We ran r2SCAN+rVV10 on SnNb2S4 (R-3m) and found that its E_f is -1.10 eV atom⁻¹.